diffusion of the pair of substitutional Ge and a vacancy on Si sites along the Σ19 (331)[1-10] symmetric tilt grain boundary in diamond-cubic Si (charge state q = 0) was studied in hybrid DFT (HSE06) (remark: not checked against measurements; not relaxed in its magnetic state), where its segregation energy from the same defect in bulk Si (negative if bound) equals -1.13 eV.